Ce3Ni2Sn7 (Cmmm) | r²SCAN (remark: the magnetic order is undecided) | net spin moment 0.1 μ_B/atom